## AgIn4AlSe8 (P2), (100) surface
r²SCAN+rVV10 results
specific surface energy: 0.6 J m⁻²

## (001) Sr₂Ca₂P₂O surface (I4/mmm)
r²SCAN+rVV10 results
specific surface energy: 0.7 J m⁻²

## (101̄) O'3-NaNiO₂ surface (C2/m)
GGA-PBEsol results
specific surface energy: 0.4 J m⁻²

## (011) CaAl₂Se₄ surface (Cccm)
r2SCAN meta-GGA results
specific surface energy: 0.2 J m⁻²

## (001) TaNi₂Ru surface (Cmcm)
r2SCAN meta-GGA results
specific surface energy: 2.6 J m⁻²

## (022̄1) In₆SnBr₈ surface (R3̄)
r²SCAN+rVV10 results
specific surface energy: 0.2 J m⁻²

## (100) Zn₂MnPd₂O₈ surface (C2/m)
r²SCAN+U results
specific surface energy: 0.5 J m⁻²

## (118) BaZnBi₂ surface (I4/mmm)
r2SCAN meta-GGA results
specific surface energy: 0.5 J m⁻²